Calculated properties

compound & symmetry & system & method & remark & result \\
\hline
InGaZnO$_4$ (amorphous, bare surface) & - & C atom (bonded to 2 O, and to O of the surface) of intact adsorbed CO2, θ = 0.86 nm⁻² & r2SCAN ΔSCF on r2SCAN+rVV10 geometries & not checked against measurements; one small patch, and a learned potential made the glass; a bond of the surface opens; less sure, as electrons probably drifted into a level that the hole pulls down & C 1s chemical shift referenced to the carbon atom bonded to 2 O in the free CO$_2$ molecule -1.98 eV; final-state term of ΔBE(C 1s) vs. gas-phase CO$_2$ (reference C bonded to 2 O) -2.94 eV \\
monoclinic gallia & - & iron interstitial migration, path: the lowest for long-range travel along one line, charge +2 & GGA-PBEsol & a rival form or path lies close; the supercell may bias an open shell's anisotropy; not checked against measurements & rate of change of the diffusion barrier with equibiaxial tensile strain in the (001) plane 7 meV/%; slope of the hopping barrier versus tensile strain for uniaxial loading along [100] -48 meV/% \\
tungstenite (tungsten disulphide) & P6$_3$/mmc & cerium-for-tungsten substitution & r2SCAN+rVV10 & the spin is unsure & number of unpaired electrons (q = -1) 1; number of unpaired electrons (q = -2) 0.0; m$_{loc}$(Ce), q = -1, PAW-sphere projection 0.12 Bohr magnetons \\
dried a-SiO$_2$ with strained, exposed Si and 1.4 × 10¹⁴ free OH groups per cm² & - & band of the bend of OH bonded to Si (mixed with the Si-O stretch of OH bonded to Si; the lower in wavenumber of 2 such; one mode per cell), A$_{cell}$ = 1.5 nm² & r2SCAN+rVV10 & one small patch, and a learned potential made the glass & band composition (share of the assigned motion) 63 % \\